{"formula": "Co", "sg": "Fm-3m", "case": "atomic H_ads on the (111) face, unreconstructed, with the B step (close-packed, with a triangular microfacet), on the vicinal (332) surface with terraces 11.3 Å wide, one H per 7.3 Å of step, with H in the terrace's middle, in an fcc hollow, bonded to 3 Co of the terrace", "xc": "GGA-PBEsol", "remark": "not checked against measurements", "energy relative to the most stable terrace site [eV]": 0.00}
{"formula": "Cu", "sg": "Fm-3m", "case": "atomic Br_ads on the (111) face, unreconstructed, with the B step (close-packed, with a triangular microfacet), on the vicinal (332) surface with terraces 11.7 Å wide, one Br per 7.6 Å of step, with Br at the step, in an fcc hollow, bonded to 2 Cu of the step's edge and 1 Cu of the terrace", "xc": "RPBE on rescaled PBEsol geometries", "remark": "not checked against measurements", "energy relative to the most stable terrace site [eV]": -0.26}
{"formula": "TiN", "sg": "Fm-3m", "case": "adsorbed atomic Cu on the (100) surface, unreconstructed, with the step along [010], on the vicinal (501) surface with terraces 10.5 Å wide, one Cu per 8.4 Å of step, with Cu in the terrace's middle, bonded to 1 N of the terrace and 3 Ti of the terrace", "xc": "RPBE on rescaled PBEsol geometries", "remark": "not checked against measurements", "energy relative to the most stable terrace site [eV]": 0.10}
{"formula": "AlRu", "sg": "Pm-3m", "case": "atomic N_ads on the (110) face, unreconstructed, with the step along [1-11], on the vicinal (5 4 -1) surface with terraces 10.9 Å wide, one N per 10.3 Å of step, with N in the terrace's middle, bonded to 2 Ru of the terrace", "xc": "GGA-PBEsol", "remark": "not checked against measurements", "energy relative to the most stable terrace site [eV]": 0.03}
{"formula": "AlNi", "sg": "Pm-3m", "case": "atomic Cl_ads on the (110) face, unreconstructed, with the step along [1-11], on the vicinal (5 4 -1) surface with terraces 10.5 Å wide, one Cl per 9.9 Å of step, with Cl in the terrace's middle, bonded to 1 Al of the terrace and 2 Ni of the terrace", "xc": "RPBE on rescaled PBEsol geometries", "remark": "not checked against measurements", "energy relative to the most stable terrace site (lower of 2 distinct values) [eV]": 0.01, "relative energy vs. the lowest-energy terrace site, larger of 2 distinct values [eV]": 0.03}